Calculated properties

At the r²SCAN level, an As substitutional on N (site 1 of 4) in tetragonal In5Ga2N7 in I-4m2 (14.3% As substitution) shows a computed electronic gap between occupied and empty levels of 0.000 eV.
According to HSE, an As substitutional on Se (next to 3 K, 2 Sr and 1 Th) in monoclinic K2SrThSe4 in P2/m (1 out of 16) has a computed electronic gap between occupied and empty levels of 1.134 eV, a net spin magnetic moment per cell of 1 μB and a maximum local spin moment of 0.573 μB.
At the GGA-PBEsol level, the neutral Sb self-interstitial in cubic Sn3Sb4 in P-43m (28-atom simulation cell) shows a computed electronic gap between occupied and empty levels of 0.000 eV.
According to DD-r2SCANH, a Cr substitutional on vanadium in monoclinic V2CdCl6 in C2/m (1 out of 6) (remark: not the ground state) has a computed electronic gap between occupied and empty levels of 3.821 eV, a net spin magnetic moment per cell of 19 μB and a maximum local spin moment of 3.793 μB.